[harmonic transition-state theory on RPBE//rev-vdW-DF2] reaction Rh(C2H4)2(Cp)* → Rh(C2H4)(Cp)* + C2H4* on Rh(111) precovered with 5.1 O per nm², 1.57 nm² surface supercell (remark: any barrier to entering the layer is left out; only an estimate, as no saddle converged; may be too fast, as any rise to the separated fragments isn't counted): log₁₀ of the reaction probability per gas-surface collision at 300 °C, without blocking by the layer = -18.5
[harmonic transition-state theory on r²SCAN+rVV10//rev-vdW-DF2] the reaction Mo((CH3)3CN)2(N(CH3)2)2* → Mo((CH3)3CN)2(N(CH3)2)* + N(CH3)2* on Mo(321) precovered with 3.0 N(CH3)2 per nm², 1.67 nm² cell (remark: the same calculation in rev-vdW-DF2 missed its lab check on clean surfaces' barriers; any barrier to entering the layer is left out; may be too fast, as any rise to the separated fragments isn't counted): log₁₀ of the reaction probability per gas-surface collision at 300 °C, without blocking by the layer = -11.9
[harmonic transition-state theory on optB88-vdW//rev-vdW-DF2] conversion of adsorbed HCOOH to adsorbed HCOO plus adsorbed hydrogen on Ru(0001) covered beforehand by 1.3 hfac per nm², 1.59 nm² cell, hfac: hexafluoroacetylacetonate (remark: the same calculation in rev-vdW-DF2 missed its lab check on clean surfaces' barriers; any barrier to entering the layer is left out): log₁₀ of the reaction probability per gas-surface collision at 300 °C, without blocking by the layer = 0.0
[harmonic transition-state theory on r²SCAN+rVV10//rev-vdW-DF2] reaction Ir(EtCp)(chd)* → Ir(cyclo[CH2CHCHCHCHCH])(EtCp)* + H* on Ir(211) precovered with 7.7 O per nm², 1.82 nm² cell, chd: 1,3-cyclohexadiene (remark: the same calculation in rev-vdW-DF2 missed its lab check on clean surfaces' barriers; a lower path may have been missed; may be too fast, as any rise to the separated fragments isn't counted): log₁₀ of the reaction probability per gas-surface collision at 300 °C, without blocking by the layer = 0.0